First-principles data

HSE06 predicts that the N-on-O substitutional center near the interface of SiO₂ with the polar basal planes of 4H-SiC (0.9 Å into the amorphous SiO₂ from interface 1, the Si face (0001) of 4H-SiC against SiO₂, site bonded to 2 Si) (remark: one site in one model; shallow levels aren't counted) has a q(EF = E_VBM), 4H-SiC of 0.00 e and an equilibrium defect charge with EF aligned to the bottom of the conduction band of 4H-SiC of -1 e. PBEsol on HSE06 geometries predicts that the Hf–Ti complex (HfAl–TiAl) in wurtzite AlN (P6₃mc) (charge 0, spin 1, about C1 symmetry, nucleus: Hf with 4 N at 2.02 to 2.09 Å, part of the defect, 2.91 Å from the atom with the most spin) (remark: hardly checked against measurements for such a metal; the isotropic part lacks core polarization) has an isotropic hyperfine coupling constant of ¹⁷⁷Hf of 18.1 MHz and a dipolar ¹⁷⁷Hf hyperfine coupling constant T (A∥ = a_iso + 2T) of 10.4 MHz.